First-principles data

When a neutral Au-on-Cu antisite in Pd5Au2Cu [Pbam] (32-atom cell) is calculated with r2SCAN+SOC, the density of states N(E) averaged over approximately EF ± 0.4 eV is 0.999 states/eV per atom. We ran r2SCAN meta-GGA on a (010)-oriented surface of TaWN2 [Cmc2_1] (8.7 Å film) and found that its work function φ is 4.58 eV. We ran r2SCAN+SOC on AcZn2VN4 [I-42m] and found that its directional harmonic mean hole mass ⟨1/mh*⟩⁻¹ is 0.698 m₀. When the Al_Sc defect (4-fold site) in Sc2ZnO4 [R3m] (1 in 8) is calculated with mBJ, the theoretical largest Eg near the Fermi energy is 4.532 eV and the theoretical energy of the lowest unoccupied state relative to the highest occupied state is 4.532 eV. As measured, bulk KBr (Fm-3m) has a band gap of 7.6 eV. We ran r2SCAN meta-GGA on a (001)-oriented surface of rock-salt potassium bromide [Fm-3m] (19.7 Å film) and found that its theoretical minimum direct energy gap is 5.096 eV. We ran EAM (force field) on a (11-20)-oriented surface of W2Al [P-3m1] (13.3 Å film) and found that its γ_surf is 1.74 J m⁻². When the neutral V_Sn defect in SnSi3C2Ge2 [C2] (32-atom cell, from the pure elements) is calculated with r2SCAN meta-GGA (remark: doubtful), the defect formation enthalpy ΔHf is 2.17 eV. When the neutral V_Co defect in CoPt3Cu2 [Pmm2] (36-atom cell) is calculated with HSE06 hybrid DFT, the density of states N(E) averaged over approximately EF ± 0.4 eV is 0.431 states/eV per atom, the near-EF spin polarization is -11.72 %, the M_tot per cell is 15.18 μB and the largest on-site spin moment is 2.449 μB. We ran DFT (PBEsol) on La3Au4Sn2 [C2/m] and found that its volume per atom is 24.5 Å3/atom. We ran PBE0 on Pb3ZrTiSnO9 [Cm] and found that its theoretical electronic band gap is 4.76 eV. When Fe substituting for Ge in Ti2GeO6 [C2/c] (1 in 4) is calculated with r2SCAN meta-GGA, the M_tot per cell is 3.997 μB and the largest on-site spin moment is 3.149 μB. We ran r2SCAN+rVV10 on the neutral Te_Cd defect (next to 4 S) in Cd3ZnS2Te2 [Pmm2] (32-atom cell) and found that its theoretical largest Eg near the Fermi energy is 0.403 eV and its theoretical energy of the lowest unoccupied state relative to the highest occupied state is 0.403 eV. When La3Ni7Cu2 [C2/m] is calculated with DFT (PBEsol) (remark: doubtful: it relaxed to a cell whose proportions differ from the given one's by over 8%), the wavenumber of the lowest-lying optical phonon at the Brillouin zone centre (negative if imaginary) is 55.13 cm^-1. We ran r2SCAN meta-GGA on La2ScTe2S2 [I4/mmm] and found that its density of states N(E) averaged over approximately EF ± 0.4 eV is 0.742 states/eV per atom. We ran r2SCAN+SOC on a (001)-oriented surface of TiNb4C4 [I4/m] (8.9 Å film) and found that its γ_surf is 1.84 J m⁻². We ran HSE12 on a (100) film of Cs2MoOF5 (about 10 Å thick ({110} on the underlying cubic axes)) and found that its largest on-site spin moment is 0.558 μB. We ran DFT (PBEsol) on a neutral C interstitial in Ce2NiGa10 [I4/mmm] (26-atom cell) (remark: doubtful) and found that its near-EF spin polarization is 20.34 % and its M_tot per cell is 0.975 μB. We ran r2SCAN meta-GGA on the In_Pb defect (5-fold site) in Pb3CdS4 [Imm2] (1 in 9) (remark: doubtful: the moment doesn't fit the electron count, so bands are partly filled on this k-mesh) and found that its M_tot per cell is 0.854 μB and its largest on-site spin moment is 0.179 μB. When the (100) surface of In4GaAs4Sb [Imm2] (8.6 Å film) is calculated with r2SCAN+D3(BJ), the IP is 4.86 eV. When a (11-20)-oriented surface of HgSbAs [P3m1] (9.9 Å film) is calculated with r2SCAN meta-GGA, the γ_surf is 0.17 J m⁻². We ran PET-OMat-S (machine-learned potential) on a (110)-oriented surface of VNi [P4/mmm] (7.0 Å film) and found that its γ_surf is 2.70 J m⁻². When MoReS4 [C2/m] is calculated with PBEsol+DMFT, the largest long-lived d-shell local moment in the paramagnetic state is 0.054 μB, the highest instantaneous on-site magnetic moment of the d electrons is 1.731 μB and the m*/m_band is 1.046. When the neutral Fe_S defect in alpha-ferrous sulfate (36-atom cell) is calculated with r2SCAN+rVV10, the M_tot per cell is 32 μB and the largest on-site spin moment is 3.858 μB. When the neutral V_Ag defect in AgGeAsO5 [C2/c] (32-atom cell, from the pure elements) is calculated with TM (remark: doubtful: it includes the strain energy of another functional's geometry), the defect formation enthalpy ΔHf is 0.61 eV. When the Au_Pd defect (site 2 of 3) in Ba2Pd4ZnAs3 [P-4m2] (1 in 16) is calculated with r2SCAN+SOC, the density of states N(E) averaged over approximately EF ± 0.4 eV is 0.458 states/eV per atom. When the Nb_Ti defect (next to 2 Al, 12 Co and 2 Ti) in Ti2TaCo8Al [Pmm2] (1 in 4) is calculated with r2SCAN meta-GGA (remark: doubtful), the substitution energy is 0.64 eV. We ran MGGAC on β-Mn-type Mo3Al2C and found that its density of states N(E) averaged over approximately EF ± 0.4 eV is 0.615 states/eV per atom. When the Pb_Ta defect (3-fold site) in Ba5Ta4O15 [P-3m1] (1 in 4) is calculated with r2SCAN meta-GGA, the M_tot per cell is 1 μB and the largest on-site spin moment is 0.341 μB. We ran DFT (PBEsol) on Sc2FeRu3C2P2 [Cm] and found that its E_f is -0.67 eV per atom. We ran r2SCAN meta-GGA on MgZnSn2As4 [I-4] and found that its theoretical largest Eg near the Fermi energy is 0.605 eV and its theoretical energy of the lowest unoccupied state relative to the highest occupied state is 0.605 eV. When MnCo4Ga3 [R-3m] is calculated with WC (remark: doubtful: the average over energy may be far from the value at the Fermi level itself, and can even change the other way), the near-EF spin polarization is 33.12 %. When NiPd3Au3Al [C2/c] is calculated with r2SCAN meta-GGA, the enthalpy of mixing ΔH_mix from the I4/mmm end members Pd4Au3Al and Ni4Au3Al is 24.78 meV per atom.